crystal & symmetry & theory & result \\
\hline
tetragonal NbPd5Al & #123 & r2SCAN meta-GGA & mean Bader charge (Nb) 1.50 e; mean Bader charge (Pd) -0.70 e; mean Bader charge (Al) 1.98 e \\
Au2VBr6 & C2/c & r2SCAN+U+rVV10 & mean Bader charge (Au) 0.24 e; mean Bader charge (V) 1.68 e; mean Bader charge (Br) -0.36 e \\
rhombohedral Ni4Zn3 & #148 & r2SCAN meta-GGA & mean Bader charge (Ni) -0.19 e; mean Bader charge (Zn) 0.25 e \\
monoclinic Y3In2Ga2 & #12 & r2SCAN meta-GGA & mean Bader charge (Y) 1.56 e; mean Bader charge (In) -1.28 e; mean Bader charge (Ga) -1.06 e \\
monoclinic La3Pd4Ga2 & #12 & r2SCAN meta-GGA & mean Bader charge (La) 1.43 e; mean Bader charge (Pd) -1.00 e; mean Bader charge (Ga) -0.15 e \\
monoclinic Ba8PtSi2O14 & #12 & r2SCAN meta-GGA & mean Bader charge (Ba) 1.57 e; mean Bader charge (Pt) 1.43 e; mean Bader charge (Si) 3.28 e; mean Bader charge (O) -1.46 e \\
tetragonal CuAu2GeSe4 & #82 & r2SCAN meta-GGA & mean Bader charge (Cu) 0.46 e; mean Bader charge (Au) 0.07 e; mean Bader charge (Ge) 0.93 e; mean Bader charge (Se) -0.38 e \\
monoclinic KSr2SbCl8 & #10 & r2SCAN+rVV10 & mean Bader charge (K) 0.86 e; mean Bader charge (Sr) 1.64 e; mean Bader charge (Sb) 1.74 e; mean Bader charge (Cl) -0.74 e \\
tetragonal Ba2Mn2S5 & #123 & r2SCAN meta-GGA & mean Bader charge (Ba) 1.52 e; mean Bader charge (Mn) 1.28 e; mean Bader charge (S) -1.12 e \\
hexagonal LaAl5 & #191 & r2SCAN meta-GGA & mean Bader charge (La) 1.29 e; mean Bader charge (Al) -0.26 e \\
ScMgRh & Pnma & r2SCAN meta-GGA & mean Bader charge (Sc) 1.52 e; mean Bader charge (Mg) 1.45 e; mean Bader charge (Rh) -2.97 e \\
LaMgPt4Ga2 & R-3m & r2SCAN meta-GGA & mean Bader charge (La) 1.67 e; mean Bader charge (Mg) 1.63 e; mean Bader charge (Pt) -1.17 e; mean Bader charge (Ga) 0.69 e \\
orthorhombic TaBe & #63 & r2SCAN meta-GGA & mean Bader charge (Ta) 0.44 e; mean Bader charge (Be) 0.23 e \\
orthorhombic YMg14Sn & #38 & r2SCAN meta-GGA & mean Bader charge (Sn) -2.76 e \\
tetragonal BaMg6Al2 & #123 & r2SCAN meta-GGA & mean Bader charge (Ba) 1.14 e; mean Bader charge (Mg) 0.56 e; mean Bader charge (Al) -2.25 e \\
orthorhombic Pd4Sb & #65 & r2SCAN meta-GGA & mean Bader charge (Pd) -0.18 e; mean Bader charge (Sb) 0.73 e \\